A neutral vacancy on the oxygen sublattice (site 2 of 16) in Ba3SrMo4O16 [P1, No. 1] (cell size N_atoms = 24) was studied in HSE06@PBE, where its calculated widest gap in the density of states around E_F equals 3.254 eV and its calculated HOMO-LUMO energy gap ΔE_HL equals 2.417 eV.